orthorhombic MoAg (Cmmm, No. 65), +0.75% [010]/[100] shear strain; DFT-PBEsol; N(E) within ~0.2 eV of EF 0.672 states/eV per atom; average electron speed at the Fermi level 5.651 10⁵ m/s; E(ε) − E(0) 0.397 meV/atom; shearing stress 1.046 GPa
AlSbO4 (P3221); DFT-PBEsol; minimum optical phonon frequency ω_min at the Γ point (imaginary modes negative) 21.91 1/cm; mean clamped-ion dielectric constant 3.071; direction-averaged n(0) 1.752; ne − no 0.022
monoclinic TaWReP3 (Cm, No. 8); WC; N(E) within ~0.2 eV of EF 0.407 states/eV per atom
tetragonal ZrTiO4 (P-4m2, No. 115); DFT-PBE (remark: doubtful); direction-averaged hole mass mh (harmonic mean) 1.234 m0